First-principles data

r2SCAN with HSE06 band edges gives Sn on C's site in 3C-SiC [F-43m] a zero-phonon energy for hole capture at a centre of charge 0 of 1.12 eV, a relaxation energy for hole capture in charge state 0 of 0.31 eV, a mean phonon energy of the q → q + 1 hole-capture transition with q = 0 of 79 meV, a lower bound on the Huang–Rhys factor S for hole capture in charge state 0 of 4.0, a classical barrier ΔEb for non-radiative hole capture in the 0 charge state of 0.52 eV and an emission linewidth at 300 K for hole capture by the 0 charge state of 0.39 eV.
HSE06 gives Ce on W's site in 2H-WS2 [P63/mmc] (remark: not checked against measurements) a zero-phonon line (ZPL) for electron capture at q = -1 of 0.84 eV, a reorganisation energy λ for electron capture by a centre of charge -1 of 0.03 eV, a PL band maximum ħω_max for radiative capture of a CBM electron in charge state -1 of 0.81 eV and an emission linewidth at 300 K for electron capture by the -1 charge state of 0.09 eV.
r2SCAN with HSE06 band edges predicts that N_O in C-type Dy2O3 (remark: this method missed its lab check on levels) has a zero-phonon line (ZPL) for electron capture at q = 0 of 3.01 eV, a reorganisation energy λ for electron capture by a centre of charge 0 of 0.91 eV, a ⟨ħω⟩ (e⁻ capture, initial q = 0) of 48 meV, a S (Huang–Rhys, lower bound) for e⁻ capture at q = 0 of 18.9, a classical barrier for nonradiative electron capture in the 0 charge state of 1.20 eV and an emission linewidth at 300 K for electron capture by the 0 charge state of 0.58 eV.
DD-RSH-CAM gives Cu_i in GaN (remark: not converged with the cell's size; a lower state may be missing; this method missed its lab check on levels) a zero-phonon line (ZPL) for electron capture at q = +2 of 3.02 eV, a reorganisation energy λ for electron capture by a centre of charge +2 of 0.75 eV, a ⟨ħω⟩ (e⁻ capture, initial q = +2) of 69 meV, a S (Huang–Rhys, lower bound) for e⁻ capture at q = +2 of 11.0, a classical barrier for nonradiative electron capture in the +2 charge state of 1.70 eV and a PL band maximum ħω_max for radiative capture of a CBM electron in charge state +2 of 2.27 eV.
HSE06 gives Cr_Zr in rhombohedral ordered PbZr0.5Ti0.5O3 [R3m] (remark: a charge may not be stable; this method missed its lab check on levels) a zero-phonon line (ZPL) for electron capture at q = 0 of 2.97 eV, a reorganisation energy λ for electron capture by a centre of charge 0 of 1.29 eV, a ⟨ħω⟩ (e⁻ capture, initial q = 0) of 74 meV, a classical barrier for nonradiative electron capture in the 0 charge state of 0.55 eV, a PL band maximum ħω_max for radiative capture of a CBM electron in charge state 0 of 1.68 eV and an emission linewidth at 300 K for electron capture by the 0 charge state of 0.77 eV.
r2SCAN with HSE06 band edges gives P on Zn's site in zinc-blende ZnSe [F-43m] a zero-phonon energy for hole capture at a centre of charge 0 of 1.48 eV, a relaxation energy for hole capture in charge state 0 of 0.79 eV, a mean phonon energy of the q → q + 1 hole-capture transition with q = 0 of 12 meV, a lower bound on the Huang–Rhys factor S for hole capture in charge state 0 of 66.9, a classical barrier ΔEb for non-radiative hole capture in the 0 charge state of 0.15 eV and an emission linewidth at 300 K for hole capture by the 0 charge state of 0.48 eV.
r2SCAN with HSE06 band edges gives Ni_i in wurtzite BeO (remark: a lower state may be missing) a zero-phonon energy for hole capture at a centre of charge 0 of 5.00 eV, a relaxation energy for hole capture in charge state 0 of 1.74 eV, a mean phonon energy of the q → q + 1 hole-capture transition with q = 0 of 83 meV, a classical barrier ΔEb for non-radiative hole capture in the 0 charge state of 1.53 eV and an emission linewidth at 300 K for hole capture by the 0 charge state of 0.93 eV.
DD-RSH-CAM predicts that Ru_Al in yttrium aluminum garnet (Y3Al5O12) (lattice site of multiplicity 16 and Wyckoff letter a, bonded to 6 O, bond lengths averaging 1.92 Å) has a zero-phonon line (ZPL) for electron capture at q = +1 of 4.12 eV, a reorganisation energy λ for electron capture by a centre of charge +1 of 1.06 eV, a ⟨ħω⟩ (e⁻ capture, initial q = +1) of 87 meV, a S (Huang–Rhys, lower bound) for e⁻ capture at q = +1 of 12.1, a classical barrier for nonradiative electron capture in the +1 charge state of 2.23 eV and a PL band maximum ħω_max for radiative capture of a CBM electron in charge state +1 of 3.07 eV.
r2SCAN with HSE06 band edges gives Mo_Al in monoclinic ordered Sc0.125Al0.875N [Cm] (ordered-alloy cell, site 2a, N coordination number 4, mean interatomic distance to these N atoms 1.91 Å) a zero-phonon line (ZPL) for electron capture at q = +2 of 3.29 eV, a reorganisation energy λ for electron capture by a centre of charge +2 of 0.62 eV, a ⟨ħω⟩ (e⁻ capture, initial q = +2) of 88 meV, a S (Huang–Rhys, lower bound) for e⁻ capture at q = +2 of 7.1, a classical barrier for nonradiative electron capture in the +2 charge state of 2.85 eV and an emission linewidth at 300 K for electron capture by the +2 charge state of 0.57 eV.
r2SCAN with HSE06 band edges gives P_O in corundum-type Ga2O3 (remark: this method missed its lab check on levels) a zero-phonon energy for hole capture at a centre of charge -1 of 3.12 eV, a relaxation energy for hole capture in charge state -1 of 0.89 eV, a mean phonon energy of the q → q + 1 hole-capture transition with q = -1 of 61 meV, a lower bound on the Huang–Rhys factor S for hole capture in charge state -1 of 14.5, a classical barrier ΔEb for non-radiative hole capture in the -1 charge state of 1.40 eV and an emission linewidth at 300 K for hole capture by the -1 charge state of 0.60 eV.
r2SCAN with HSE06 band edges + a polaron self-interaction correction predicts that Er_Hf in orthorhombic ordered Hf0.5Zr0.5O2 [Cmmm] (remark: this method missed its lab check on levels) has a zero-phonon line (ZPL) for electron capture at q = 0 of 4.70 eV, a reorganisation energy λ for electron capture by a centre of charge 0 of 1.24 eV, a ⟨ħω⟩ (e⁻ capture, initial q = 0) of 50 meV, a S (Huang–Rhys, lower bound) for e⁻ capture at q = 0 of 24.8, a classical barrier for nonradiative electron capture in the 0 charge state of 2.40 eV and an emission linewidth at 300 K for electron capture by the 0 charge state of 0.68 eV.
r2SCAN with HSE06 band edges gives P_i in cubic C [Fd-3m] (remark: a lower state may be missing) a zero-phonon line (ZPL) for electron capture at q = +1 of 3.68 eV, a reorganisation energy λ for electron capture by a centre of charge +1 of 0.14 eV, a ⟨ħω⟩ (e⁻ capture, initial q = +1) of 137 meV, a S (Huang–Rhys, lower bound) for e⁻ capture at q = +1 of 1.1, a classical barrier for nonradiative electron capture in the +1 charge state of 21.68 eV and an emission linewidth at 300 K for electron capture by the +1 charge state of 0.33 eV.
r2SCAN with HSE06 band edges gives Ti_Zr in monoclinic ZrO2 (remark: this method missed its lab check on levels) a zero-phonon energy for hole capture at a centre of charge -1 of 4.03 eV, a relaxation energy for hole capture in charge state -1 of 0.86 eV, a mean phonon energy of the q → q + 1 hole-capture transition with q = -1 of 74 meV, a lower bound on the Huang–Rhys factor S for hole capture in charge state -1 of 11.6, a classical barrier ΔEb for non-radiative hole capture in the -1 charge state of 2.94 eV and an emission linewidth at 300 K for hole capture by the -1 charge state of 0.63 eV.
DD-RSH-CAM gives Gd_Si in orthorhombic Si2CN4 [Aea2] (remark: this method missed its lab check on levels) a zero-phonon line (ZPL) for electron capture at q = 0 of 5.68 eV, a reorganisation energy λ for electron capture by a centre of charge 0 of 1.27 eV, a ⟨ħω⟩ (e⁻ capture, initial q = 0) of 90 meV, a classical barrier for nonradiative electron capture in the 0 charge state of 3.81 eV, a PL band maximum ħω_max for radiative capture of a CBM electron in charge state 0 of 4.40 eV and an emission linewidth at 300 K for electron capture by the 0 charge state of 0.82 eV.
HSE06 gives Pb_In in monoclinic ordered In0.125Al0.875N [Cm] (atomically ordered alloy) (remark: a charge may not be stable; this method missed its lab check on levels) a zero-phonon energy for hole capture at a centre of charge 0 of 3.51 eV, a relaxation energy for hole capture in charge state 0 of 0.85 eV, a mean phonon energy of the q → q + 1 hole-capture transition with q = 0 of 74 meV, a lower bound on the Huang–Rhys factor S for hole capture in charge state 0 of 11.5, a classical barrier ΔEb for non-radiative hole capture in the 0 charge state of 2.07 eV and a PL peak position for radiative hole capture by the 0 charge state of 2.66 eV.
r2SCAN with HSE06 band edges gives Zn_i in alpha-Si3N4 [P31c] (remark: a lower state may be missing) a zero-phonon line (ZPL) for electron capture at q = +2 of 3.39 eV, a reorganisation energy λ for electron capture by a centre of charge +2 of 1.05 eV, a ⟨ħω⟩ (e⁻ capture, initial q = +2) of 64 meV, a S (Huang–Rhys, lower bound) for e⁻ capture at q = +2 of 16.6, a classical barrier for nonradiative electron capture in the +2 charge state of 1.29 eV and an emission linewidth at 300 K for electron capture by the +2 charge state of 0.66 eV.